{"compound": "Ca2(CN2)I2", "space_group": "C2/m", "method": "r2SCAN+rVV10", "ε_s": 6.3}